With r2SCAN, we obtain for Ga5Pt3Ba2 (No. 72) a plasma frequency of 2.94 eV, a rms Fermi velocity of 4.10 ×10⁵ m/s, a resistivity times mean free path of 25.4 ×10⁻¹⁶ Ω m², a lowest plasma frequency of 2.16 eV, a highest plasma frequency of 3.40 eV and a resistivity times mean free path along best axis of 18.6 ×10⁻¹⁶ Ω m². Calculations on the 121Sb nuclear gamma resonance (NGR) spectrum of Ca3SbP (No. 14) with r2SCAN+rVV10 yield an isomer shift against InSb (Sb) of 1.48 mm/s, a quadrupole coupling (Sb) of 1.53 mm/s, a field gradient Vzz (Sb) of -3.50 ×10²¹ V/m² and a field gradient's asymmetry (Sb) of 0.56.